DFT results

Compound & Space group & Case & Theory & Result & experimental value \\
\hline
indium gallium aluminum phosphide (In$_2$GaAl$_2$P$_5$) & No. 8 & - & GGA-PBEsol & a 13.18 Å; length of lattice vector b 3.972 Å; c lattice constant 9.747 Å; crystallographic density D$_x$ 3.799 g cm⁻³; mean nearest-neighbour (NN) spacing 2.397 Å; interaxial angle β in the conventional cell 119.5 degrees & - \\
willemite-II trisilicon tetranitride & - & - & GGA-PBEsol & a 6.457 Å; crystallographic density D$_x$ 3.461 g cm⁻³; mean nearest-neighbour (NN) spacing 1.748 Å; shortest center-to-vertex distance in the Si coordination polyhedron 1.748 Å; d$_{max}$ from Si to its first coordination shell 1.748 Å & Si3N4 (phase not stated): density = 3190 kg/m³ (298 K) \\
defect chalcopyrite cadmium gallium telluride & - & +1.5% uniaxial deformation along [001] & GGA-PBE & a 6.215 Å; c lattice constant 12.17 Å; crystallographic density D$_x$ 5.385 g cm⁻³; mean nearest-neighbour (NN) spacing 2.703 Å; shortest center-to-vertex distance in the Cd coordination polyhedron 2.866 Å; d$_{max}$ from Cd to its first coordination shell 2.866 Å & unstrained CdGa2Te4 (defect chalcopyrite, I-4): density = 5.63 g/cm³ (298 K); unstrained CdGa2Te4 (thiogallate type, I-4): a = 6.117 Å \\
iron cobalt gallium carbide (Fe$_3$Co$_3$Ga$_2$C) & No. 99 & pressure: 3 GPa & GGA-PBE & a 3.731 Å; c lattice constant 7.108 Å; crystallographic density D$_x$ 8.319 g cm⁻³; mean nearest-neighbour (NN) spacing 2.166 Å; shortest center-to-vertex distance in the Ga coordination polyhedron 2.556 Å; d$_{max}$ from Ga to its first coordination shell 2.643 Å & - \\
In2Al3As5 & C2 & -0.5% biaxial strain in the (001) plane & GGA-PBEsol & a 12.97 Å; length of lattice vector b 5.811 Å; c lattice constant 9.198 Å; crystallographic density D$_x$ 4.609 g cm⁻³; mean nearest-neighbour (NN) spacing 2.488 Å; shortest center-to-vertex distance in the As coordination polyhedron 2.453 Å & - \\
intermetallic Li$_2$Nd$_3$Fe$_6$ & No. 229 & - & GGA-PBE & a 9.109 Å & - \\
indium gallium nitride (InGaN$_2$) & No. 156 & -3% equibiaxial strain in (11$\bar{2}$0) & GGA-PBE & a 3.345 Å; c lattice constant 5.395 Å; crystallographic density D$_x$ 6.572 g cm⁻³; mean nearest-neighbour (NN) spacing 1.987 Å; shortest center-to-vertex distance in the Ga coordination polyhedron 1.918 Å; d$_{max}$ from Ga to its first coordination shell 2.048 Å & - \\
CsCl-type MnHg & No. 221 & - & GGA-PBE & a 3.310 Å; crystallographic density D$_x$ 11.71 g cm⁻³; mean nearest-neighbour (NN) spacing 2.866 Å & a = 3.318 Å (B2, powder, 297 K, 52.4 at.% Mn by analysis, X-ray diffraction) \\